Simulation summary

Within transition-state theory on r2SCAN+rVV10 (no better than guessing on published processes), the initial uptake of (cyclopentadienyl)tris(dimethylamido)hafnium with no inhibitor on bare Cu(111) versus amorphous SiO2 with 4.1 Si-CH3 per nm² (precursor at 10 Pa) (remark: this method missed its lab check on sticking probabilities; first steps on ideal surfaces, not a film's selectivity; one patch of a glass that a learned potential made; the limits are for a further step that takes 1 s or no time; the slab may have a lower form; this approach missed its lab check on selectivity; uptake on Cu(111) may be too high) is found to have a lower limit of log10 of the uptake rate on Cu(111) over that on methylated SiO2 (150 °C) of 12.7, a lower limit of log10 of the uptake rate on Cu(111) over that on methylated SiO2 (250 °C) of 11.4, a lower limit of log10 of the uptake rate on Cu(111) over that on methylated SiO2 (350 °C) of 10.0, a upper limit of log10 of the uptake rate on Cu(111) over that on methylated SiO2 (150 °C) of 16.8, a upper limit of log10 of the uptake rate on Cu(111) over that on methylated SiO2 (250 °C) of 17.2 and a upper limit of log10 of the uptake rate on Cu(111) over that on methylated SiO2 (350 °C) of 17.0.